Sr₂Pt₄Ga₃P (P4̄m2, #115) / DFT-r2SCAN / colour CIELAB (L*): 82 / colour CIELAB (a*): 1 / colour CIELAB (b*): 8 / colour CIELAB (C*): 8
Ni7Rh2Cu (P-1) / DFT-r2SCAN / site moments (Rh): 0.74 μB / site moments (Cu): 0.06 μB
Ac2Fe2Si2C (C2/m) / DFT-r2SCAN / volume: 20.1 Å³/atom
Sc₄Ga₂Al₅ (P2/m, #10) / DFT-r2SCAN / electrons per atom (filled shells, Sc 3d): 1.9 / band centre from the Fermi level (filled shells, Sc 3d): -1.65 eV / electrons per atom (filled shells, Ga 4s): 1.1 / band centre from the Fermi level (filled shells, Ga 4s): -6.88 eV / electrons per atom (filled shells, Ga 4p): 2.4 / band centre from the Fermi level (filled shells, Ga 4p): -3.13 eV